Calculated properties

When rock-salt lutetium monoselenide (110) (4.0 Å film) is calculated with PBE, the work function is 3.18 eV.

When monoclinic AgAl (100) in No. 10 (13.5 Å film) is calculated with PBE, the work function is 4.17 eV.

We ran r²SCAN on a (110)-oriented surface of cubic cadmium oxide (CdO) in No. 225 (5.0 Å film) and found that its work function is 4.87 eV.

When a free-standing 2D crystal of NiGaS₂Cl₂ is calculated with PBEsol (remark: doubtful), the work function is 5.63 eV.

When ε-iron monosilicide (001) in No. 198 (6.6 Å film) is calculated with PBEsol (remark: doubtful), the work function is 4.69 eV.

We ran PBE on the (001) surface of MnGe in P213 (4.8 Å film) and found that its work function is 4.51 eV.

When the (100) surface of ZrTiSi2 in Pmn21 (3.7 Å film) is calculated with rev-vdW-DF2, the work function is 4.22 eV.

We ran PBE on a (11-20)-oriented film of CoCu (about 7 Å thick, with Al for the outermost Co) and found that its work function is 4.25 eV.